First-principles data

- monoclinic AgZn₄ (space group C2/m): PET-MAD-S 1.6 (machine-learned potential) (remark: without LO-TO splitting) ω_max(Γ) 178 cm^-1
- monoclinic RhAg₂F₈ (space group C2/m): SevenNet-0 (machine-learned potential) (remark: without LO-TO splitting) ω_max(Γ) 571 cm^-1